First-principles data

Task: estimate the Boltzmann equation in r2SCAN+rVV10 result for CsSrAsSe₄ (space group P2₁2₁2₁).
Answer: mode-averaged phonon linewidth normalized by frequency at 300 K in r2SCAN with van der Waals corrections 25.9 %

Q: What does Boltzmann equation in r2SCAN give for 3C-AlN (temperature: 300)?
A: The directionally averaged lattice contribution to the thermal conductivity at 300 K (DFT, r2SCAN) is 313.0 W/m·K, the smallest principal value of the lattice thermal conductivity tensor at 300 K from the Boltzmann transport equation with r²SCAN is 312.86 W/m·K, the ratio of largest to smallest principal lattice thermal conductivity at 300 K from the phonon Boltzmann equation at the r²SCAN level is 1.00, the average phonon linewidth-to-frequency ratio at 300 K from the Boltzmann transport equation with r2SCAN is 0.20 % and the coherence fraction κ_C/(κ_P + κ_C) at 300 K from r2SCAN BTE calculations is 1.00 %.
In the lab, AlN (P63mc) shows a thermal conductivity of 170 W/(m K) (packaging material).